DFT results

tetragonal zirconium nickel silicide ZrNiSi(001) surface (space group #139), 12.9 Å thick film
functional: DFT-PBEsol
work function: 3.02 eV

tetragonal W₄Rh₅Zn intermetallic (space group #123), (110) face, 7.8 Å thick film
functional: r2SCAN+SOC
work function: 4.73 eV

hexagonal Au₃Zn intermetallic (space group #187), (112̄0) face, 8.7 Å thick film
functional: DFT-PBEsol
work function: 4.83 eV

trigonal FeCo₆Pd intermetallic (space group #156), (112̄0) face, 6.3 Å thick film
functional: DFT-PBEsol
work function: 4.56 eV

monoclinic Ag₂Cu₃In intermetallic (space group #8), (010) face, 4.6 Å thick film
functional: optB88-vdW
work function: 4.24 eV

monoclinic ruthenium copper oxide RuCuO₄(010) surface (space group #14), 8.7 Å thick film
functional: DFT-PBEsol
work function: 6.28 eV

Pd2InAl (space group P4/mmm), (110) surface, 17.3 Å film
functional: DFT-r2SCAN
work function: 4.64 eV

cubic ZrCd₃ intermetallic (space group #221), (111) face, 15.0 Å thick film
functional: TM
work function: 3.92 eV

W2CoPt (space group I4/mmm), (100) surface, 5.6 Å film
functional: DFT-r2SCAN
work function: 4.58 eV

tetragonal cerium nickel antimonide CeNiSb₂(101) surface (space group #129), 11.8 Å thick film
functional: DFT-r2SCAN
work function: 4.51 eV

orthorhombic MoPt₂ intermetallic (space group #71), (110) face, 6.8 Å thick film
functional: DFT-r2SCAN
work function: 5.16 eV

orthorhombic Ba₆Mg₂In intermetallic (space group #69), (110) face, 11.2 Å thick film
functional: DFT-r2SCAN
work function: 2.40 eV

tetragonal Mo₈Ru intermetallic (space group #139), (110) face, 13.2 Å thick film
functional: DFT-PBEsol
work function: 4.88 eV

tetragonal LaNiGa₃ intermetallic (space group #119), (100) face, 4.2 Å thick film
functional: DFT-HSE06
work function: 3.93 eV

tetragonal Fe₅Pt₂PdNi₂ intermetallic (space group #123), (110) face, 7.4 Å thick film
functional: DFT-PBEsol
work function: 4.88 eV

Zn₂In₃ intermetallic, slab cut parallel to the (100) plane, t ≈ 11 Å, outermost In atoms replaced with Al
functional: DFT (LDA)
work function: 4.44 eV

TiW3N4 (space group Imm2), (100) surface, 7.1 Å film
functional: HSE12s
work function: 4.73 eV

monoclinic HfNb₂Mo₈ intermetallic (space group #12), (001) face, 20.6 Å thick film
functional: OFR2
work function: 3.71 eV

orthorhombic GaAl₂PAs₂(100) surface (space group #71), 5.4 Å thick film
functional: DFT-PBEsol
work function: 4.72 eV

YAuSi, (001) film, about 12 Å thick (on the ordered crystal's own axes), with Gd for the outermost Y
functional: DFT-r2SCAN
work function: 3.06 eV

WMo2Si6 (space group Fmmm), (001) surface, 6.8 Å film
functional: r2SCAN+SOC
work function: 4.22 eV

hexagonal MgScGa intermetallic (space group #189), (101̄0) face, 12.0 Å thick film
functional: DFT-PBEsol
work function: 3.53 eV

orthorhombic Fe₂Pd₆Cu intermetallic (space group #69), (100) face, 7.8 Å thick film
functional: DFT-HSE06
work function: 4.68 eV

tetragonal CoNi₄ intermetallic (space group #87), (001) face, 6.9 Å thick film
functional: r2SCAN+rVV10
work function: 4.87 eV